Simulation summary

zinc-blende GaP (F-43m), Si on Ga's site next to a vacancy of Ga, charge +1, spin 3/2, about Cs symmetry, nucleus: P with 4 Ga at 2.36 to 2.37 Å, 3.79 Å from the atom with the most spin
functional: DD-PBE0 on HSE06 geometries
remark: the ground state is unsure; the isotropic part lacks core polarization
³¹P Fermi contact hyperfine constant: 11.4 MHz
b(³¹P) (A∥ = a + 2b): 6.65 MHz

zinc-blende indium phosphide (F-43m), Cd substitutional on In complexed with a Cd substitutional on In, charge -1, spin 1/2, about C2v symmetry, nucleus: P with 3 In at 2.54 to 2.55 Å and 1 Cd at 2.58 Å, 4.14 Å from the atom with the most spin, mean of 2 alike
functional: DD-PBE0 on HSE06 geometries
remark: probably depends on the cell's size; the isotropic part lacks core polarization
³¹P Fermi contact hyperfine constant: 40.3 MHz
b(³¹P) (A∥ = a + 2b): 34.0 MHz